Simulation summary

SnGe4SSe4 in Cm by PBEsol → cell volume per atom 22 A^3/atom